Calculated properties

monoclinic Au8 Sn1 Zn2 (C2/m, monoclinic) was studied in HSE06, where its mean density of states in a window of roughly ±0.4 eV centred on E_F equals 0.220 states/eV per atom.

Within r²SCAN+rVV10, Si_Ge (next to 5 Ge, 1 Ta and 4 Ti) in orthorhombic Ge6 Ta1 Ti2 (C222, orthorhombic) (1 in every 24 substituted) is found to have a mean density of states in a window of roughly ±0.4 eV centred on E_F of 0.322 states/eV per atom.

tetragonal Ni1 Ru2 Sc3 (P4/mmm, tetragonal) was studied in r²SCAN, where its mean density of states in a window of roughly ±0.4 eV centred on E_F equals 0.507 states/eV per atom.

Within HSE06, Ga_Sn (q = 0) (site 1 of 2) in tetragonal Ga1 Mg4 Sn3 (P4/mmm, tetragonal) (32-atom host supercell) (remark: doubtful) is found to have a mean density of states in a window of roughly ±0.4 eV centred on E_F of 0.384 states/eV per atom.

Zr_As (q = 0) in orthorhombic As1 Ir1 Zr1 (Imm2, orthorhombic) (24-atom host supercell) was studied in PBEsol, where its mean density of states in a window of roughly ±0.4 eV centred on E_F equals 0.478 states/eV per atom.

CdMo11Ir4 (P1) (middle pair) was studied in HSE06, where its mean density of states in a window of roughly ±0.4 eV centred on E_F equals 0.714 states/eV per atom.

Within GAM, a neutral Ti-on-Co antisite (next to 5 Co, 1 Ni and 7 Ti) in Ti5Co6Ni (C2/m) (24-atom cell) is found to have a mean density of states in a window of roughly ±0.4 eV centred on E_F of 0.957 states/eV per atom, a spin polarization near E_F of 4.78 %, a total magnetization of the cell of 2.763 Bohr magnetons and a max. atomic spin moment m_s of 0.699 Bohr magnetons.

N_C (q = 0) in cubic C1 Hf1 N3 Zr3 (Pm-3m, cubic) (32-atom host supercell) was studied in r²SCAN+rVV10, where its mean density of states in a window of roughly ±0.4 eV centred on E_F equals 0.299 states/eV per atom.

Within r²SCAN, tetragonal Al3 Ru2 (I4/mmm, tetragonal) is found to have a mean density of states in a window of roughly ±0.4 eV centred on E_F of 0.285 states/eV per atom.

Within PBEsol, Mg_Ag (q = 0) (site 2 of 5) in tetragonal Ag12 Mg1 Sn3 (P4/mmm, tetragonal) (32-atom host supercell) is found to have a mean density of states in a window of roughly ±0.4 eV centred on E_F of 0.291 states/eV per atom.

Ni_Pd (next to 2 Au and 10 Pd) in cubic Au1 Pd7 (Fm-3m, cubic) (1 in every 28 substituted) was studied in PBEsol, where its mean density of states in a window of roughly ±0.4 eV centred on E_F equals 1.519 states/eV per atom, its spin polarization near E_F equals -14.86 % and its max. atomic spin moment m_s equals 0.975 Bohr magnetons.

Within HSE06+D3(BJ), Bi substituting for Ta in 3R-TaSe2 (R3m) (6.25% Bi) is found to have a mean density of states in a window of roughly ±0.4 eV centred on E_F of 0.337 states/eV per atom.

Within r²SCAN+SOC, orthorhombic La1 Si3 Sr1 (Cmcm, orthorhombic) is found to have a mean density of states in a window of roughly ±0.4 eV centred on E_F of 0.513 states/eV per atom.

AlNbCN (P3m1) was studied in HSE06, where its mean density of states in a window of roughly ±0.4 eV centred on E_F equals 0.122 states/eV per atom.

Within HISS, V_Zn (q = 0) (site 1 of 2) in monoclinic Ca1 Pt2 Zn1 (C2/m, monoclinic) (36-atom host supercell) is found to have a mean density of states in a window of roughly ±0.4 eV centred on E_F of 0.294 states/eV per atom.

Within vdW-DF3-opt1, hexagonal Hf5 Si3 (P63/mcm, hexagonal) is found to have a mean density of states in a window of roughly ±0.4 eV centred on E_F of 0.495 states/eV per atom.